Simulation summary

PBEsol run on BaSnHgO2Cl2 (space group Cm) finished: elastic Debye temperature = 186.5 K
PBEsol run on CdZn7S5Se3 (space group P3m1) finished: hole mass (harmonic mean over directions) = 0.435 m_e, shear modulus (Hill average) = 29.03 GPa, Young's modulus (Hill average) = 76.50 GPa, elastic constant C11 = 109.9 GPa, elastic constant C12 = 52.47 GPa
r2SCAN+rVV10 run on tungsten molybdenum oxide WMo2O8 (space group P-3m1) finished: lattice constant a = 5.637 Å, lattice constant c = 6.022 Å, density = 5.047 g/cm³, mean distance to the nearest neighbour = 1.787 Å, shortest distance from O to its first shell of neighbours = 1.712 Å, longest distance from O to its first shell of neighbours = 1.925 Å
HSE06 run on Ga3AlAsN3 (space group Pm) finished: density of states within about 0.2 eV of the Fermi level = 0.047 states/eV per atom
HSEsol run on Zn2SnS2Se (space group P3m1) finished: volume = 24.7 Å³ per atom
HSE06 run on Ga4AlP3As2 (space group R3m), +3% biaxial strain in the (10-10) plane finished: calculated band gap = 1.58 eV
rVV10 run on indium tin oxide InSnO3 (space group P-31m) finished: bulk modulus = 78 GPa
LDA run on Ba-Cu-Ga compound BaCuGa3 (space group I4mm) finished: density of states within about 0.2 eV of the Fermi level = 0.410 states/eV per atom
PET-OMat-S (machine-learned potential) run on Ca4SeTe3 (space group R3m) finished: bulk modulus = 26 GPa
r2SCAN run on ScIrGa2 (space group Cmcm), at 4.5 GPa finished: density of states within about 0.2 eV of the Fermi level = 0.539 states/eV per atom
HSE06 run on Ca2RuIrGaSi (space group Pmm2) finished: formation energy = -0.73 eV per atom
r2SCAN run on As2CuO4 (space group P4/ncc) (remark: not the ground state) finished: largest spin moment on one atom = 0.639 μB